Within DFT-r2SCAN, HfCuSi (Pnma) is found to have an energy of formation of -0.6 eV/atom.